Crystal; Case; Theory; Remark; Result
Cu–C2H5 bond cleavage in adsorbed Cu(C2H5), giving Cu* + C2H5*, on Cu(111); -; optB88-vdW//rev-vdW-DF2; the same calculation in rev-vdW-DF2 missed its lab check; activation barrier from the adsorbed reactant 0.52 eV
reaction Al(acac)(CH3)* → Al(CH3)* + acac* on Ni(111); acac: acetylacetonate; r²SCAN+rVV10//rev-vdW-DF2; the same calculation in rev-vdW-DF2 missed its lab check; activation barrier from the adsorbed reactant 0.92 eV
H atom transfer from adsorbed Ti(C2H5)(CH3)Cl2 to the Al-terminated Al3Ti(110) surface, leaving Ti(C2H4)(CH3)Cl2*; -; RPBE//rev-vdW-DF2; further bonds break past the saddle; activation barrier from the adsorbed reactant 0.99 eV
reaction Al(CH3CH(CH2)CH3)2(EtCp)* → Al(CH3CH(CH2)CH3)(EtCp)* + CH3CH(CH2)CH3* on Al/Co-terminated CoAl(110); -; rev-vdW-DF2; "this method missed its lab check; the program warned about an electronic state"; "activation barrier from the adsorbed reactant 0.24 eV; energy of the transition state relative to the gas-phase reactant -2.83 eV"
the reaction CHCO* → CHC* + O* on Ru(10-15); -; RPBE//rev-vdW-DF2; -; activation barrier from the adsorbed reactant 0.77 eV
HCOOH(ads) → HCO(ads) + OH(ads) on Rh(211); -; r²SCAN+rVV10//rev-vdW-DF2; "the same calculation in rev-vdW-DF2 missed its lab check; the slab's lower magnetic state isn't used"; "activation barrier from the adsorbed reactant 0.61 eV; energy of the transition state relative to the gas-phase reactant -0.59 eV"
the reaction SiHCl2* → SiHCl* + Cl* on Ir(111); -; optB88-vdW//rev-vdW-DF2; the same calculation in rev-vdW-DF2 missed its lab check; activation barrier from the adsorbed reactant 0.37 eV
CHCHCCH(ads) → C2H2(ads) + CHC(ads) on Mo(110); -; optB88-vdW//rev-vdW-DF2; the same calculation in rev-vdW-DF2 missed its lab check; activation barrier from the adsorbed reactant 0.46 eV
*SiF4 → *SiF3 + *F on t-WSi2(112) (tetragonal phase, Si-terminated); -; rev-vdW-DF2; "this method missed its lab check; DFT didn't follow the whole path"; "activation barrier from the adsorbed reactant 0.89 eV; energy of the transition state relative to the gas-phase reactant 0.68 eV"
the reaction Co(iPr-amd)* → Co* + iPr-amd* on Co/Si-terminated CoSi2(110); iPr-amd: N,N'-diisopropylacetamidinate; r²SCAN+rVV10//rev-vdW-DF2; the same calculation in rev-vdW-DF2 missed its lab check; activation barrier from the adsorbed reactant 0.37 eV
reaction (Cp)* → cyclo[CCHCHCHCH]* + H* on Al-terminated θ-CuAl2(001); -; RPBE//rev-vdW-DF2; a much lower path may exist; activation barrier from the adsorbed reactant 1.53 eV
formation of SiH2* and iPr-amd* from SiH2N(C(CH3)(NCH(CH3)2))(CH(CH3)2)* on the NiSi(111) surface terminated by Ni and Si atoms; iPr-amd: N,N'-diisopropylacetamidinate; optB88-vdW//rev-vdW-DF2; the same calculation in rev-vdW-DF2 missed its lab check; activation barrier from the adsorbed reactant 0.77 eV
SiI2OH* ⟶ SiIOH* + I* dissociation on the mixed Ru/Si-terminated (110) facet of RuSi (CsCl type); -; rev-vdW-DF2; this method missed its lab check; activation barrier from the adsorbed reactant 0.16 eV
SiHN(CH3)2_ad → SiN(CH3)2_ad + H_ad on TiSi2(021) (C49 phase, Si termination, axes b > c > a); -; r²SCAN+rVV10//rev-vdW-DF2; the same calculation in rev-vdW-DF2 missed its lab check; activation barrier from the adsorbed reactant 0.47 eV
CH3CCH2(ads) → CH3(ads) + CH2C(ads) on mixed-terminated (N/Ti) TiN(100); -; RPBE//rev-vdW-DF2; -; activation barrier from the adsorbed reactant 1.87 eV
the reaction AlHCl* → AlCl* + H* on Al/Rh-terminated RhAl(110); -; RPBE//rev-vdW-DF2; a bond is so stretched that an adsorbate may be little more than its pieces; activation barrier from the adsorbed reactant 0.02 eV
the reaction Ta(NH)F2* → TaF2* + NH* on N-terminated ε-TaN(10-11); -; optB88-vdW//rev-vdW-DF2; "the same calculation in rev-vdW-DF2 missed its lab check; the saddle has no imaginary mode on a rigid slab"; activation barrier from the adsorbed reactant 0.71 eV
the reaction cyclo[CH(SiI2)CHCHCHCH]* → (Cp)* + SiI2* on Si-terminated Mo3Si(110); -; optB88-vdW//rev-vdW-DF2; "the same calculation in rev-vdW-DF2 missed its lab check; the barrier may be too low, as DFT didn't follow the whole path; the barrier may be far too high, as the path may not begin at the reactant's lowest pose"; activation barrier from the adsorbed reactant 1.01 eV
dissociation of adsorbed NH into adsorbed H and N on Co(0001); -; optB88-vdW//rev-vdW-DF2; the same calculation in rev-vdW-DF2 missed its lab check; activation barrier from the adsorbed reactant 1.23 eV
reaction cyclo[C(CH3)(SiI)CHCHCHCH]* → (MeCp)* + SiI* on Si-terminated ZrSi2(021) (axes c < a < b); -; r²SCAN+rVV10//rev-vdW-DF2; the same calculation in rev-vdW-DF2 missed its lab check; activation barrier from the adsorbed reactant 0.34 eV
dissociation of adsorbed CH2NH2 into adsorbed CHNH2 and H on Mo/Si-terminated tetragonal MoSi2(110); -; rev-vdW-DF2; this method missed its lab check; activation barrier from the adsorbed reactant 0.79 eV
the reaction HCN* → CH* + N* on W(110); -; rev-vdW-DF2; this method missed its lab check; "activation barrier from the adsorbed reactant 0.97 eV; energy of the transition state relative to the gas-phase reactant -2.64 eV"
the reaction Mo((CH3)3CN)2(NH3)* → Mo((CH3)3CN)(NH3)* + (CH3)3CN* on Mo/N-terminated β-Mo2N(001); -; optB88-vdW//rev-vdW-DF2; "the same calculation in rev-vdW-DF2 missed its lab check; the program warned about an electronic state"; activation barrier from the adsorbed reactant 1.38 eV
CH2NH2(ads) → CH2(ads) + NH2(ads) on mixed-terminated (Co/Si) CoSi(100); -; r²SCAN+rVV10//rev-vdW-DF2; "the same calculation in rev-vdW-DF2 missed its lab check; the slab's lower magnetic state isn't used"; activation barrier from the adsorbed reactant 1.06 eV
dissociation of adsorbed SiCl2F into adsorbed SiCl2 and an adsorbed F atom on Ni-terminated δ-Ni2Si(100) (axes b < a < c); -; r²SCAN+rVV10//rev-vdW-DF2; the same calculation in rev-vdW-DF2 missed its lab check; activation barrier from the adsorbed reactant 1.12 eV
H atom transfer from adsorbed AlH2F to the Al-terminated RuAl(100) surface, leaving AlHF*; -; rev-vdW-DF2; this method missed its lab check; "activation barrier from the adsorbed reactant 1.08 eV; energy of the transition state relative to the gas-phase reactant -1.29 eV"
loss of the CH3CH(CH2)CH3 ligand from adsorbed Al(CH3CH(CH2)CH3)(Cp) to form surface-bound Al(Cp) and CH3CH(CH2)CH3 species on Al/Ni-terminated NiAl(110); -; RPBE//rev-vdW-DF2; -; activation barrier from the adsorbed reactant 0.45 eV